Simulation summary

hybrid DFT (HSE06) gives a silicon–carbon divacancy in 4H-SiC (4H polytype, charge 0, spin 1, on the hexagonal site of Si and the quasi-cubic site of C, about Cs symmetry, nucleus: C with 4 Si at 1.88 to 1.90 Å, 2.98 Å from the atom with the most spin) (remark: the ground state is unsure) a carbon-13 contact hyperfine coupling of 7.87 MHz, a ¹³C anisotropic hyperfine parameter b (A∥ = a + 2b) of 1.58 MHz, an atomic spin population (Voronoi partitioning) of 0.029 electrons, a PAW-sphere s spin population of the atom of 0.003 electrons and a p-orbital spin population in the atom's PAW sphere of 0.015 electrons.